Computed values

Σ = 33 (714) symmetric tilt boundary about the [11-2] axis in fcc Ir
functional: DFT-PBEsol
remark: the same calculation in r2SCAN missed its lab check
GBE (grain boundary energy): 2.063 J/m^2